Computed values

## Ca5SrSe6 (C2/m), (010) face, film 18.9 angstroms in thickness
DFT-HSE06 results
ionization potential (IP): 4.95 eV

## AgSe2NbO7 (Cmcm), Al substituting for Se, 1 in 8
HSE06+D3(BJ) results
substitution energy: -3.25 eV

## NiPtFe3Mn3 (P4mm), substitutional chromium on the manganese site (CrMn) (next to 4 Fe, 4 Mn and 4 Ni), 1-in-12 replacement
DFT-r2SCAN results
remark: doubtful: the cells may be in different spin or electronic states, so their differences needn't come from the stated change
substitution energy: -1.84 eV

## GaIn2P3 (C2/m)
PET-OMat-S (machine-learned potential) results
V/N: 19.8 Å^3/atom

## AlAsO4 (P21), (100) surface, 8.9 Å film
DFT-r2SCAN results
remark: doubtful: a missing or small moment may come from starting with too little spin, or none
workfunction: 7.51 eV

## Ga4Pd3IrLa2 (P-4m2), neutral native palladium interstitial (Pd(i)), 30-atom cell, μi = μi(pure element)
DFT-HSE06 results
remark: doubtful: it includes the strain energy of another functional's geometry
E_form: 0.32 eV

## Ni2AlP (P21/c), (010) surface, 10.9 Å film
DFT-HSE06 results
electronic DOS in a window of about ±0.2 eV centered on the Fermi energy: 0.280 states/eV per atom

## IrSn2 (Fm-3m)
r2SCAN+rVV10 results
electronic DOS in a window of about ±0.4 eV centered on the Fermi energy: 0.403 states/eV per atom